Computed values

half-Heusler LiMgP (space group F-43m), As substituting for P, 1 in 16 by r²SCAN -> unit-cell parameter a 5.989 angstrom, ⟨d$_{NN}$⟩ (dopant site, 8-fold coordination) 2.626 angstrom, per-atom volume change ΔV/V$_0$ 0.637 %